DFT results

Calculations on Au on Si's site in 4H-SiC in P63mc (4H polytype, hexagonal (h) Si site, neutral, 3 unpaired electrons, averaged over directions) with PBEsol (partly with r²SCAN force constants) + T-matrix and Boltzmann transport (remark: the same calculation in r2SCAN missed its lab check; leaves out scattering by the defect's spin or reorientation; rough, as it's largely extrapolated to long waves; from a small supercell, whose images affect the defect strongly) yield a κ_L at 300 K with 1 × 10²¹ defects/cm³ of 33.4 W/(m·K).